When kotoite (Mg₃(BO₃)₂) is calculated with r²SCAN+rVV10, the bulk modulus is 139 GPa.
When CaMg3(CO3)4 (R32) is calculated with r²SCAN, the bulk modulus is 110 GPa.